Simulation summary

Q: What does DFT-r2SCAN give for cleavage through a sheet of Fe on Ti sites in the (100) plane of TiN in Fm-3m (2.79 Fe per nm² or 1 per 4 primitive cells of the plane, neutral cell, cut between atomic planes 2.12 Å apart, with Ti and N outermost on both sides)?
A: The cleavage stress σ at an opening of 0.25 Å (unrelaxed) is 28.6 GPa, the cleavage stress σ at an opening of 0.38 Å (unrelaxed) is 30.9 GPa, the cleavage stress σ at an opening of 0.45 Å (unrelaxed) is 30.6 GPa, the cleavage stress σ at an opening of 0.65 Å (unrelaxed) is 26.5 GPa, the cleavage stress σ at an opening of 0.9 Å (unrelaxed) is 19.3 GPa and the cleavage stress σ at an opening of 1.4 Å (unrelaxed) is 8.16 GPa.

Q: What does DFT-r2SCAN give for (100) cleavage with Li replacing Mo atoms at the fracture plane in Mo in Im-3m (Γ_Li = 2.52 nm⁻² (1 per 4 primitive 2D cells), cell charge q = 0, cleaved between atomic planes spaced by 1.58 Å) (remark: r2SCAN probably overstates the clean faces' magnetism)?
A: The cleavage stress σ at an opening of 0.25 Å (unrelaxed) is 26.7 GPa, the cleavage stress σ at an opening of 0.45 Å (unrelaxed) is 36.0 GPa, the cleavage stress σ at an opening of 0.61 Å (unrelaxed) is 37.8 GPa, the cleavage stress σ at an opening of 0.65 Å (unrelaxed) is 37.7 GPa, the cleavage stress σ at an opening of 0.9 Å (unrelaxed) is 34.5 GPa and the cleavage stress σ at an opening of 1.4 Å (unrelaxed) is 23.5 GPa.

Task: estimate the DFT-r2SCAN result for (111) cleavage with As replacing Si atoms at the fracture plane in Si in Fd-3m (arsenic sheet concentration 7.8/nm², equivalent to 1 in each primitive planar cell, neutral supercell, split at an interlayer distance of 2.36 Å) (remark: the guests' form in the crystal is probably only metastable).
Answer: cleavage stress σ at an opening of 0.25 Å (unrelaxed) 7.35 GPa, cleavage stress σ at an opening of 0.45 Å (unrelaxed) 5.90 GPa, cleavage stress σ at an opening of 0.65 Å (unrelaxed) 4.62 GPa, cleavage stress σ at an opening of 0.9 Å (unrelaxed) 3.13 GPa, cleavage stress σ at an opening of 1.4 Å (unrelaxed) 0.92 GPa and cleavage stress σ at an opening of 2.2 Å (unrelaxed) 0.43 GPa

Task: estimate the DFT-r2SCAN result for (001) cleavage of TiO2 in P42/mnm (rutile phase, mixed Ti/O termination on both faces, cut through a 1.48 Å interlayer gap).
Answer: cleavage stress σ at an opening of 1.05 Å (unrelaxed) 27.4 GPa, cleavage stress σ at an opening of 1.4 Å (unrelaxed) 17.9 GPa, cleavage stress σ at an opening of 1.9 Å (unrelaxed) 9.11 GPa, cleavage stress σ at an opening of 2.6 Å (unrelaxed) 3.33 GPa and cleavage stress σ at an opening of 3.6 Å (unrelaxed) 0.72 GPa

Q: What does r²SCAN+rVV10 give for cleavage on the (0001) plane of SnS2 in P-3m1 (1T polytype, cut between atomic planes 3.03 Å apart, with S outermost on both sides)?
A: The cleavage stress σ at an opening of 0.15 Å (unrelaxed) is 0.61 GPa, the cleavage stress σ at an opening of 0.3 Å (unrelaxed) is 0.98 GPa, the cleavage stress σ at an opening of 0.45 Å (unrelaxed) is 1.17 GPa, the cleavage stress σ at an opening of 0.6 Å (unrelaxed) is 1.26 GPa, the cleavage stress σ at an opening of 0.74 Å (unrelaxed) is 1.29 GPa and the cleavage stress σ at an opening of 0.8 Å (unrelaxed) is 1.29 GPa.